First-principles data

Compound, Symmetry, Case, Method, Remark, Result
La3ZnRhS7, P63, (11-22) surface, r²SCAN, may be polar, surface energy 0.77 J/m²
γ-Ca2O4Si, -, -, r²SCAN, -, "electronic permittivity 2.82; lowest optical vibration at Γ 77 cm⁻¹; highest vibration at Γ, with the longitudinal shift 1013 cm⁻¹"